Simulation summary

LAK on r²SCAN geometries run on a-In–Ga–Zn–O with cation ratio In:Ga:Zn = 1:1:2, Zn atom (bonded to 4 O; 3.07 Å from the defect) at an O vacancy with one H 2.2 Å away (charge -1; as H on metal; the missing O was bonded to 2 Ga and 1 Zn; the metals nearest to the vacant site are Ga at 1.6 Å, Zn at 1.7 Å, Ga at 2.7 Å, Zn at 3.1 Å and Zn at 3.2 Å) (remark: such values missed their lab check; a learned potential made the glass; metals trap two of the electrons, and in HSE06 such forms are almost never as stable as charge +1; includes a lasting rearrangement of the glass) finished: quadrupole coupling C_Q of ⁶⁷Zn = -21.2 MHz
LAK on r²SCAN geometries run on amorphous In-Zn oxide (In:Zn = 2:1), Zn atom (bonded to 5 O; 2.90 Å from the defect) at interstitial H (charge -1; as H on metal; nearest metals Zn at 1.8 Å, In at 1.9 Å, Zn at 2.3 Å, Zn at 2.9 Å and In at 3.5 Å) (remark: such values missed their lab check; a learned potential made the glass; usually not the lowest form at this charge) finished: quadrupole coupling C_Q of ⁶⁷Zn = -22.6 MHz
LAK on r²SCAN geometries run on InGaZnO4 (amorphous, low density, 5.53 g/cm³), Zn atom (neighbours O at 1.92, 1.92 and 2.06 Å; H at 1.72 Å; nearest metal In at 2.80 Å; 1.72 Å from the defect) at an O vacancy with one H 2.2 Å away (charge -1; as H on metal; the missing O was bonded to 2 In and 1 Ga; the metals nearest to the vacant site are In at 1.4 Å, In at 1.9 Å, Ga at 2.9 Å, Zn at 3.0 Å and Ga at 3.1 Å) (remark: such values missed their lab check; a learned potential made the glass; it may ionize in a larger cell; metals trap two of the electrons, and in HSE06 such forms are almost never as stable as charge +1) finished: quadrupole coupling C_Q of ⁶⁷Zn = -27.8 MHz, field-gradient asymmetry η = 0.62
DFT-r2SCAN run on Ga-Zn-O in the amorphous phase (Ga:Zn at. ratio 1:1), Zn atom (bonded to 4 O; 3.55 Å from the defect) at an O vacancy (charge +2; the missing O was bonded to 3 Ga; nearest metals Ga at 1.8 Å, Ga at 1.8 Å, Ga at 2.3 Å, Zn at 3.3 Å and Zn at 3.4 Å) (remark: such values missed their lab check; a learned potential made the glass; includes a lasting rearrangement of the glass) finished: quadrupole coupling C_Q of ⁶⁷Zn = 21.5 MHz, field-gradient asymmetry η = 0.83
LAK on r²SCAN geometries run on a-In–Ga–Zn–O with cation ratio In:Ga:Zn = 5:1:6, Zn atom (bonded to 4 O; 2.44 Å from the defect) at interstitial H (charge +1; as a hydroxyl; nearest metals Zn at 2.4 Å, Ga at 2.5 Å, In at 2.7 Å, In at 2.7 Å and In at 3.0 Å) (remark: such values missed their lab check; a learned potential made the glass; includes a lasting rearrangement of the glass) finished: quadrupole coupling C_Q of ⁶⁷Zn = 14.3 MHz
LAK on r²SCAN geometries run on a-In–Ga–Zn–O with cation ratio In:Ga:Zn = 1:1:4, Zn atom (with a share of the trapped electrons; neighbours O at 1.95, 2.03 and 2.05 Å; nearest metal Ga at 2.41 Å; 2.92 Å from the defect) at an O vacancy holding one H (charge -1; as H on metal; the missing O was bonded to 2 Ga and 2 Zn; nearest metals Zn at 1.3 Å, Ga at 1.9 Å, Ga at 2.4 Å, Zn at 2.5 Å and Zn at 2.9 Å) (remark: such values missed their lab check; a learned potential made the glass; metals trap two of the electrons, and in HSE06 such forms are almost never as stable as charge +1) finished: quadrupole coupling C_Q of ⁶⁷Zn = 26.1 MHz, field-gradient asymmetry η = 0.36
r²SCAN with semicore states run on In-Zn-O in the amorphous phase (In:Zn at. ratio 1:3), Zn atom (bonded to 4 O at 1.94 to 2.07 Å) (the lower in coupling of 2 such), no defects, quench #5 (remark: such values missed their lab check; a learned potential made the glass) finished: quadrupole coupling C_Q of ⁶⁷Zn = -16.4 MHz
DFT-r2SCAN run on a-In–Ga–Zn–O with cation ratio In:Ga:Zn = 2:1:3, Zn atom (neighbours O at 1.91, 1.92 and 2.09 Å; H at 1.67 Å; nearest metal Zn at 2.69 Å; 1.67 Å from the defect) at interstitial H (charge -1; as H on metal; nearest metals Zn at 1.7 Å, Zn at 1.7 Å, Zn at 2.5 Å, Zn at 2.7 Å and In at 3.0 Å) (remark: such values missed their lab check; a learned potential made the glass; usually not the lowest form at this charge; includes a lasting rearrangement of the glass; the sign means little, as η is near 1) finished: quadrupole coupling C_Q of ⁶⁷Zn = -25.0 MHz, field-gradient asymmetry η = 0.92
DFT-r2SCAN run on In-Zn-O in the amorphous phase (In:Zn at. ratio 1:1), Zn atom (bonded to 4 O; 2.89 Å from the defect) at an O vacancy (charge 0; the missing O was bonded to 1 In and 3 Zn; nearest metals In at 1.5 Å, Zn at 1.9 Å, Zn at 2.2 Å, Zn at 2.9 Å and Zn at 3.3 Å) (remark: such values missed their lab check; a learned potential made the glass) finished: quadrupole coupling C_Q of ⁶⁷Zn = 47.9 MHz, field-gradient asymmetry η = 0.13
LAK on r²SCAN geometries run on amorphous In-Ga-Zn oxide (In:Ga:Zn = 1:3:2), Zn atom (neighbours O at 1.96, 2.07 and 2.23 Å; H at 1.56 Å; nearest metal Zn at 2.79 Å; 1.56 Å from the defect) at interstitial H (charge -1; as H on metal; nearest metals Zn at 1.6 Å, Ga at 1.9 Å, Ga at 2.7 Å, Zn at 2.7 Å and Zn at 3.6 Å) (remark: such values missed their lab check; a learned potential made the glass; usually not the lowest form at this charge) finished: quadrupole coupling C_Q of ⁶⁷Zn = -36.7 MHz, field-gradient asymmetry η = 0.72
HSE06 on r²SCAN geometries run on Ga-Zn-O in the amorphous phase (Ga:Zn at. ratio 1:5), Zn atom (bonded to 4 O; 3.62 Å from the defect) at an O vacancy holding two H (charge +2; as one H on metal and a hydroxyl; the missing O was bonded to 4 Zn; nearest metals Zn at 1.9 Å, Zn at 1.9 Å, Zn at 2.3 Å, Zn at 2.9 Å and Zn at 3.1 Å) (remark: such values missed their lab check; a learned potential made the glass) finished: quadrupole coupling C_Q of ⁶⁷Zn = 15.5 MHz
r²SCAN with semicore states run on Ga-Zn-O in the amorphous phase (Ga:Zn at. ratio 1:2), Zn atom (bonded to 4 O at 1.96 to 2.01 Å), no defects, quench #3 (remark: such values missed their lab check; a learned potential made the glass; the sign means little, as η is near 1) finished: quadrupole coupling C_Q of ⁶⁷Zn = -5.0 MHz